Compound; Symmetry; System; Functional; Remark; Result
silver copper aluminum oxide (AgCuAl₂O₄); #187; (101̄0)-oriented surface, AgO₂ termination above 2 Al, from the bulk band edges; hybrid DFT (HSE06); -; electron affinity 3.17 eV
4H-SiC; P63mc; S on C's site next to a vacancy of C; hybrid DFT (HSE06); S_C–v_C(+4) may not be converged; net spin moment (charge +4) 0 μB